Simulation summary

Calculations on VFeC [P3m1] (-0.8% uniaxial strain along [0001]) with DFT-r2SCAN yield a density of states within about 0.2 eV of the Fermi level of 0.661 states/eV per atom, a mean Fermi velocity of 2.803 10⁵ m/s, a spin polarisation near the Fermi level of 26.47 % and a largest spin moment on one atom of 1.813 μB.